First-principles data

When trigonal SrMg2P2O8 in P-3 is calculated with PBEsol, the elastic constant C33 is 116.1 GPa, the elastic constant C44 is 24.99 GPa, the Voigt-Reuss-Hill Poisson ratio ν_VRH is 0.344, the polycrystalline P-wave velocity is 6.298 km/s, the S-wave velocity of the polycrystalline material is 3.068 km/s and the Debye temperature from elastic constants is 422.8 K.